Crystal & Space group & System & Functional & Lowest optical phonon at the zone centre (negative if imaginary) [cm⁻¹] \\
\hline
Mo$_{2}$Sn$_{3}$Sb & Fmm2 & - & DFT-r2SCAN & 107.7 \\
Sr$_{2}$CaAl & P4mm & - & HISS & 59.35 \\
CaPtN & P4/mmm & - & optB88-vdW & 143.7 \\
C$_{3}$IN & P2$_{1}$/m & pressure: 3 GPa & DFT (LDA) & 50.68 \\